Calculated properties

Q: What does DFT (r2SCAN) give for rhombohedral SrTiF6 (R-3m, rhombohedral)?
A: The dE_g/dP is 1.0 meV/GPa, the calculated dE_g/d ln V is -0.07 eV, the calculated logarithmic volume derivative of the minimum direct bandgap is -0.22 eV and the modulus of hydrostatic compression is 67.5 GPa.

Task: estimate the DFT (r2SCAN) result for monoclinic Sr2InSbO6 (C2/m, monoclinic).
Answer: dE_g/dP 67.2 meV/GPa, calculated dE_g/d ln V -10.3 eV, calculated logarithmic volume derivative of the minimum direct bandgap -10.2 eV and modulus of hydrostatic compression 153 GPa

Q: What does DFT (r2SCAN) give for orthorhombic Na2CdCl4 (Pbam, orthorhombic)?
A: The dE_g/dP is 44.5 meV/GPa, the calculated dE_g/d ln V is -1.27 eV, the calculated logarithmic volume derivative of the minimum direct bandgap is -1.26 eV and the modulus of hydrostatic compression is 28.6 GPa.

Q: What does DFT (r2SCAN) give for rhombohedral CaMgIn4S8 (R3m, rhombohedral)?
A: The dE_g/dP is 66.2 meV/GPa, the calculated dE_g/d ln V is -4.42 eV, the calculated logarithmic volume derivative of the minimum direct bandgap is -4.42 eV and the modulus of hydrostatic compression is 66.8 GPa.

Q: What does r2SCAN+rVV10 give for triclinic C18H15Cl6NO5 (P1, triclinic)?
A: The dE_g/dP is -58.0 meV/GPa, the calculated dE_g/d ln V is 0.72 eV, the calculated logarithmic volume derivative of the minimum direct bandgap is 0.64 eV and the modulus of hydrostatic compression is 12.4 GPa.

Q: What does r2SCAN+rVV10 give for monoclinic Cs2SiSe2S (C2/m, monoclinic)?
A: The dE_g/dP is 30.2 meV/GPa, the calculated dE_g/d ln V is -0.50 eV, the calculated logarithmic volume derivative of the minimum direct bandgap is -1.04 eV and the modulus of hydrostatic compression is 16.4 GPa.

Q: What does r2SCAN+rVV10 give for monoclinic C4HBr2NO2 (P2_1/c, monoclinic)?
A: The dE_g/dP is -191 meV/GPa, the calculated dE_g/d ln V is 2.70 eV, the calculated logarithmic volume derivative of the minimum direct bandgap is 2.57 eV and the modulus of hydrostatic compression is 14.1 GPa.

Q: What does r2SCAN+rVV10 give for monoclinic SbPF6 (Pm, monoclinic)?
A: The dE_g/dP is 88.2 meV/GPa, the calculated dE_g/d ln V is -1.21 eV, the calculated logarithmic volume derivative of the minimum direct bandgap is -0.28 eV and the modulus of hydrostatic compression is 13.7 GPa.

Q: What does DFT (r2SCAN) give for tetragonal Sr3Ge2O7 (I4/mmm, tetragonal)?
A: The dE_g/dP is 66.3 meV/GPa, the calculated dE_g/d ln V is -10.1 eV, the calculated logarithmic volume derivative of the minimum direct bandgap is -10.2 eV and the modulus of hydrostatic compression is 152 GPa.

Task: estimate the DFT (r2SCAN) result for KInF4 (Pnma).
Answer: dE_g/dP 28.6 meV/GPa, calculated dE_g/d ln V -0.87 eV, calculated logarithmic volume derivative of the minimum direct bandgap -1.07 eV and modulus of hydrostatic compression 30.5 GPa

Task: estimate the r2SCAN+U result for P2-NaCoO2 (P6_3/mmc, hexagonal).
Answer: dE_g/dP 9.1 meV/GPa, calculated dE_g/d ln V -1.41 eV, calculated logarithmic volume derivative of the minimum direct bandgap -1.12 eV and modulus of hydrostatic compression 156 GPa

Q: What does r2SCAN+U give for triclinic La2ZnMoO6 (P-1, triclinic)?
A: The dE_g/dP is -1.7 meV/GPa, the calculated dE_g/d ln V is 0.25 eV, the calculated logarithmic volume derivative of the minimum direct bandgap is 0.81 eV, the d ln μ/d ln V of the magnetic moment μ is 0.19 and the modulus of hydrostatic compression is 150 GPa.

Task: estimate the r2SCAN+rVV10 result for C12H12NaO12Yb (C2221).
Answer: dE_g/dP 50.8 meV/GPa, calculated dE_g/d ln V -1.95 eV, calculated logarithmic volume derivative of the minimum direct bandgap -1.95 eV and modulus of hydrostatic compression 38.4 GPa

Task: estimate the r2SCAN+rVV10 result for kesterite AgCuZnSnSe4.
Answer: dE_g/dP 29.9 meV/GPa, calculated dE_g/d ln V -1.86 eV, calculated logarithmic volume derivative of the minimum direct bandgap -1.86 eV and modulus of hydrostatic compression 62.1 GPa

Q: What does r2SCAN+rVV10 give for rhombohedral AgBiP2Se6 (R-3, rhombohedral)?
A: The dE_g/dP is -34.6 meV/GPa, the calculated dE_g/d ln V is 0.80 eV, the calculated logarithmic volume derivative of the minimum direct bandgap is 1.55 eV and the modulus of hydrostatic compression is 23.2 GPa.

Q: What does DFT (r2SCAN) give for TmCuB5O10 (Ibam) (remark: 4f levels left out; 4f moments left out)?
A: The dE_g/dP is -9.1 meV/GPa, the calculated dE_g/d ln V is 1.00 eV, the calculated logarithmic volume derivative of the minimum direct bandgap is 1.01 eV, the d ln μ/d ln V of the magnetic moment μ is 0.06 and the modulus of hydrostatic compression is 110 GPa.

Task: estimate the r2SCAN+rVV10 result for monoclinic CuAs2F8 (C2/m, monoclinic).
Answer: dE_g/dP -39.4 meV/GPa, calculated dE_g/d ln V 0.54 eV, calculated logarithmic volume derivative of the minimum direct bandgap 0.61 eV, d ln μ/d ln V of the magnetic moment μ -0.01 and modulus of hydrostatic compression 13.7 GPa

Task: estimate the r2SCAN+rVV10 result for Sr3LaAs3 (P213).
Answer: dE_g/dP -46.7 meV/GPa, calculated dE_g/d ln V 2.12 eV, calculated logarithmic volume derivative of the minimum direct bandgap 2.12 eV and modulus of hydrostatic compression 45.4 GPa

Q: What does r2SCAN+rVV10 give for tetragonal Ba4In2Te2Se5 (P4/mbm, tetragonal)?
A: The dE_g/dP is -33.7 meV/GPa, the calculated dE_g/d ln V is 1.13 eV, the calculated logarithmic volume derivative of the minimum direct bandgap is 1.12 eV and the modulus of hydrostatic compression is 33.6 GPa.

Task: estimate the DFT (r2SCAN) result for monoclinic BaAl2TiO6 (C2/c, monoclinic).
Answer: dE_g/dP 32.7 meV/GPa, calculated dE_g/d ln V -3.76 eV, calculated logarithmic volume derivative of the minimum direct bandgap -3.99 eV and modulus of hydrostatic compression 115 GPa

Task: estimate the DFT (r2SCAN) result for Fr2TeO2F4 (C2/m).
Answer: dE_g/dP 32.8 meV/GPa, calculated dE_g/d ln V -0.70 eV, calculated logarithmic volume derivative of the minimum direct bandgap -0.70 eV and modulus of hydrostatic compression 21.2 GPa

Task: estimate the r2SCAN+rVV10 result for rocksalt KBr.
Answer: dE_g/dP 169 meV/GPa, calculated dE_g/d ln V -2.98 eV, calculated logarithmic volume derivative of the minimum direct bandgap -2.98 eV and modulus of hydrostatic compression 17.6 GPa
Experimentally, KBr (Fm-3m) has a pressure slope of the gap of 180 meV/GPa (NaCl structure, from shift of lowest exciton absorption peak, up to 3 kbar, UV absorption under pressure) and a bulk modulus of 14.64 GPa (NaCl structure, ultrasonic).

Q: What does DFT (r2SCAN) give for tetragonal CeThS4 (P4/mmm, tetragonal)?
A: The dE_g/dP is 14.0 meV/GPa, the calculated dE_g/d ln V is -1.22 eV, the calculated logarithmic volume derivative of the minimum direct bandgap is -1.35 eV and the modulus of hydrostatic compression is 87.3 GPa.

Q: What does DFT (r2SCAN) give for rhombohedral Sn3(PO4)F3 (R3, rhombohedral)?
A: The dE_g/dP is -51.7 meV/GPa, the calculated dE_g/d ln V is 0.90 eV, the calculated logarithmic volume derivative of the minimum direct bandgap is 2.79 eV and the modulus of hydrostatic compression is 17.3 GPa.